Computed values

1. a-HfO2 with an OH site density of 6.7 sites/nm², reaction SiMe3(NHSiMe3) → SiMe3* + NHSiMe3* (SiMe3(NHSiMe3) = hexamethyldisilazane), cell footprint 1.19 nm²: ωB97M-V//r²SCAN+rVV10 (remark: r2SCAN+rVV10 missed its lab check on barriers; one patch of a glass that a learned potential made) activation energy Ea referenced to the adsorbed state 1.11 eV, ETS relative to the separated reactants -0.03 eV
2. isolated neutral F–Rb diatomic system, lowest state found, φ defined by V(r) = (Z_1Z_2e²/4πε_0r)φ(r): scalar-relativistic r²SCAN (remark: not checked against measurements) screening function φ(0.15 Å) 0.344, screening function φ(0.2 Å) 0.268, screening function φ(0.25 Å) 0.214, screening function φ(0.3 Å) 0.169, screening function φ(0.35 Å) 0.134, screening function φ(0.4 Å) 0.108